Al2InCaAs(11-20) (space group No. 156), 4.4-Å-thick slab
functional: GGA-PBE
specific surface energy: 0.46 J m-2

rutile RuO2(001), 4.6-Å-thick slab
functional: r2SCAN meta-GGA
remark: doubtful: it includes the strain energy of another functional's geometry
specific surface energy: 2.31 J m-2

PtSnTe4(100) (space group No. 12), 16.4-Å-thick slab
functional: PET-OMat-S (machine-learned potential)
specific surface energy: -0.01 J m-2

SnS2(001) (space group No. 227), 10.4-Å-thick slab
functional: GGA-PBE
remark: doubtful: it includes the strain energy of another functional's geometry
specific surface energy: 0.28 J m-2

TaSi2(001) (space group No. 139), 8.2-Å-thick slab
functional: GGA-PBEsol
specific surface energy: 2.17 J m-2

Ag2PdSn (space group Pmn21), (100) surface, 4.7 Å film
functional: PET-MAD-S 1.6 (machine-learned potential)
specific surface energy: 0.82 J m-2

zinc-blende MgSe(110) (space group No. 216), 8.4-Å-thick slab
functional: PBE+D3(BJ)+SOC
remark: doubtful: it includes the strain energy of another functional's geometry
specific surface energy: 0.63 J m-2

In2PSb(11-20) (space group No. 160), 8.8-Å-thick slab
functional: GGA-PBE
remark: doubtful: it includes the strain energy of another functional's geometry
specific surface energy: 0.34 J m-2

trigonal Te(0001) (space group No. 152), 9.9-Å-thick slab
functional: PBE+D3(BJ)
remark: doubtful: it includes the strain energy of another functional's geometry
specific surface energy: 0.59 J m-2

orthorhombic NiTiSi(001) (space group No. 62), 10.5-Å-thick slab
functional: PET-OMat-S (machine-learned potential)
specific surface energy: 2.39 J m-2

zinc-blende AlSb(110), 4.4-Å-thick slab
functional: GGA-PBEsol
remark: doubtful: it includes the strain energy of another functional's geometry
specific surface energy: 0.54 J m-2

PbSnSSe (space group R3m), (11-20) surface, 6.3 Å film
functional: DFT-LDA
remark: doubtful: it includes the strain energy of another functional's geometry
specific surface energy: 0.53 J m-2

YN(001) (space group No. 225), 7.2-Å-thick slab
functional: GGA-PBEsol
remark: doubtful: it includes the strain energy of another functional's geometry
specific surface energy: 1.11 J m-2

rock-salt ZrC (space group Fm-3m), (001) surface, 14.1 Å film
functional: DFT-LDA
remark: doubtful: it includes the strain energy of another functional's geometry
specific surface energy: 2.03 J m-2
lab value: ZrC (Fm-3m): mean surface energy = 0.9 J/m²

rutile SnO2 (space group P42/mnm), (100) surface, 7.2 Å film
functional: rigid-ion Morse (force field)
specific surface energy: 2.19 J m-2

Pb2SSe (space group R-3m), (11-20) surface, 6.5 Å film
functional: rev-vdW-DF2
specific surface energy: 0.68 J m-2

TaN (space group P-62m), (10-10) surface, 12.0 Å film
functional: AM05
remark: doubtful: it includes the strain energy of another functional's geometry
specific surface energy: 3.09 J m-2

Mg4HgTe5(100) (space group No. 82), 10.2-Å-thick slab
functional: RPBE
remark: doubtful: it includes the strain energy of another functional's geometry
specific surface energy: 0.43 J m-2

ScHfCu2 (space group P4/mmm), (110) surface, 11.3 Å film
functional: GGA-PBE
remark: doubtful: it includes the strain energy of another functional's geometry
specific surface energy: 1.48 J m-2

brookite TiO2(010), 4.6-Å-thick slab
functional: GGA-PBE
specific surface energy: 0.59 J m-2
lab value: TiO2 (brookite, Pbca): mean surface energy = 1 J/m² (calorimetry)

CuAl(11-20) (space group No. 187), 8.3-Å-thick slab
functional: EAM (force field)
specific surface energy: 1.42 J m-2

B2NP(11-20) (space group No. 156), 5.8-Å-thick slab
functional: PET-OMat-S (machine-learned potential)
specific surface energy: -0.50 J m-2

CoPdNiSi6 (space group Imm2), (100) surface, 7.7 Å film
functional: r2SCAN meta-GGA
specific surface energy: 1.32 J m-2

PtSrAs(11-20) (space group No. 194), 6.3-Å-thick slab
functional: RPBE
remark: doubtful: it includes the strain energy of another functional's geometry
specific surface energy: 0.86 J m-2

RhCo (space group Amm2), (010) surface, 5.5 Å film
functional: MACE-MPA-0 (machine-learned potential)
specific surface energy: 2.27 J m-2

MgCdZn2S4 (space group P3m1), (11-20) surface, 9.8 Å film
functional: PET-OMat-S (machine-learned potential)
specific surface energy: 0.35 J m-2

HfSiC2(11-20) (space group No. 160), 8.2-Å-thick slab
functional: GGA-PBEsol
specific surface energy: 1.66 J m-2

Ga4PAs3 (space group Cm), (010) surface, 6.0 Å film
functional: PET-OMAD-S+D3(BJ) (machine-learned potential)
specific surface energy: 1.00 J m-2

Cu2ScN2I(11-20) (space group No. 187), 6.5-Å-thick slab
functional: GGA-PBEsol
specific surface energy: 0.59 J m-2

RbPb2AsBr2 (space group P-6m2), (11-20) surface, 4.3 Å film
functional: MACE-MPA-0 (machine-learned potential)
specific surface energy: 0.22 J m-2

YNbO4 (space group P21), (001) surface, 5.3 Å film
functional: MACE-MPA-0+D3(BJ) (machine-learned potential)
specific surface energy: 2.24 J m-2

Ni2GaBi (space group Pmn21), (100) surface, 4.0 Å film
functional: GGA-PBE
specific surface energy: 0.98 J m-2